{"formula": "Mg₂Pd₅Ag₃Au₂ intermetallic", "sg": "Cm", "case": "at 2.5 gigapascals", "xc": "DFT (r2SCAN)", "lattice parameter a [Å]": 11.93, "lattice parameter b [Å]": 4.028, "length of lattice vector c [Å]": 8.838, "volumetric mass density [g/cm3]": 11.35, "mean nearest-neighbor separation [Å]": 2.769, "shortest Au–neighbor distance in the first coordination shell [Å]": 2.766}
{"formula": "lithium orthoantimonate", "sg": "I4/mmm", "xc": "GW (G0W0 from r2SCAN)", "calculated band gap [eV]": 4.1}
{"formula": "cesium scandium iodide Cs₂ScI₅", "sg": "P4/mmm", "xc": "DFT-LDA", "remark": "doubtful", "hole effective mass (harmonic mean over directions) [mₑ]": 0.921}
{"formula": "Ba2MgBi2", "sg": "Cmc21", "case": "-1.6% uniaxial strain along [010]", "xc": "DFT (r2SCAN)", "distance from Mg to its farthest first-shell neighbor [Å]": 3.118, "average transverse strain [%]": 0.507}
{"formula": "BaLiBi intermetallic", "sg": "P6₃/mmc", "xc": "DFT (r2SCAN)", "Debye temperature ΘD from the average sound velocity [K]": 203.6}
{"formula": "Zn₃P₂O₈", "sg": "P1̄", "case": "uniaxially strained by -2.25% along [010], zero transverse strain", "xc": "r2SCAN+D4", "me* [mₑ]": 0.43}
{"formula": "InAlS2", "sg": "Cm", "xc": "DFT (PBEsol)", "formation enthalpy [eV atom⁻¹]": -0.8}
{"formula": "In₄N₂AsSb", "sg": "Pmm2", "xc": "TM", "formation enthalpy [eV atom⁻¹]": 0.2}
{"formula": "ordered Hf₁.₅Ti₀.₅Pt₃", "sg": "Amm2", "case": "(001) biaxial strain, ε = +0.5%", "xc": "DFT (r2SCAN)", "average volume per atom [A^3/atom]": 17}
{"formula": "lead rhodium fluoride PbRhF₆", "sg": "R3̄", "xc": "SevenNet-l3i5 (machine-learned potential)", "compression modulus [GPa]": 18}
{"formula": "In5SbAs4", "sg": "I4/mmm", "xc": "LAK", "electronic DOS in a window of about ±0.2 eV centered on the Fermi energy [states/eV per atom]": 0.487}
{"formula": "NiAgPd₂Au₂ intermetallic", "sg": "P3m1", "xc": "DFT (PBEsol)", "volumetric mass density [g/cm3]": 14.15, "mean nearest-neighbor separation [Å]": 2.660, "lattice parameter a [Å]": 4.408, "length of lattice vector c [Å]": 5.394, "average nearest-neighbor distance at the 14-coordinate Au site [Å]": 2.883}
{"formula": "LuCuCdAs2", "sg": "P3m1", "case": "on the lattice of LuCuZnAs2", "xc": "HSEsol", "calculated Eg^dir [eV]": 1.351}
{"formula": "chromium mononitride", "sg": "P6₃mc", "xc": "MACE-MPA-0 (machine-learned potential)", "relative energy E_rel (reference: P63/mmc structure) [meV per atom]": -26.75}
{"formula": "VCuCd₂ intermetallic", "sg": "P4/mmm", "xc": "DFT (PBEsol)", "remark": "not the ground state", "formation enthalpy [eV atom⁻¹]": 0.3}
{"formula": "ordered GaSe₀.₅S₀.₅", "sg": "Cm", "xc": "HSE06+D3", "compression modulus [GPa]": 19}